Q: What does r2SCAN+DMFT at 600 K with a fixed double counting give for CoPd2 in Immm, #71?
A: The resistivity's change with a tenth of the assumed scattering rate is 17 %, the paramagnet's power factor at 600 K by DMFT is 2.6 μW/(cm K²) and the paramagnet's electronic thermal conductivity at 600 K by DMFT is 23.8 W/(m K).

Q: What does r2SCAN+DMFT at 600 K give for Sr3TiV2O9 in P-3m1, #164 (double counting: following, bands: r2scan, kelvin: 600)?
A: The resistivity's change with a tenth of the assumed scattering rate is 60 %.